[r2SCAN meta-GGA] P4N3Cl11 (R3), C substituting for N, 1 in 6: length of lattice vector a = 10.85 angstrom, unit cell dimension c = 14.54 angstrom, average bond length at the dopant site (2 nearest neighbors) = 1.683 angstrom, ΔV_atom/V_atom = 0.946 %